Ca-Zr-Pt compound CaZr2Pt2 (space group #139) / PET-OMAD-S (machine-learned potential) (remark: without LO-TO splitting) / maximum zone-center phonon frequency (no LO-TO splitting) 230 cm⁻¹
Cd2Zn5S4Se3 (space group #160) / DFT (PBEsol) (remark: without LO-TO splitting) / maximum zone-center phonon frequency (no LO-TO splitting) 326 cm⁻¹
SrCaZnN2 (space group I4mm) / DFT (PBEsol) (remark: without LO-TO splitting) / maximum zone-center phonon frequency (no LO-TO splitting) 686 cm⁻¹
Ba-Mg-Ag compound BaMgAg (space group #187) / DFT (PBEsol) (remark: without LO-TO splitting) / maximum zone-center phonon frequency (no LO-TO splitting) 205 cm⁻¹